When a Zn atom (neighbours O at 1.86, 1.96 and 1.98 Å; nearest metal Zn at 2.87 Å; 2.13 Å from the defect) at an O vacancy (charge +1; the missing O was bonded to 1 In, 1 Ga and 1 Zn; nearest metals In at 1.8 Å, Zn at 2.1 Å, Ga at 2.8 Å, In at 3.0 Å and Ga at 3.3 Å) in reduced-density amorphous InGaZnO₄ (ρ = 5.24 g cm⁻³) is calculated with DFT-r2SCAN (remark: a learned potential made the glass; this form is never the stable one in HSE06), the atomic s spin population ρs in the PAW sphere is 0.002 electrons, the p contribution to the atom's net spin in its projector augmented-wave (PAW) sphere is 0.005 electrons and the on-site d spin population (PAW sphere) is 0.007 electrons.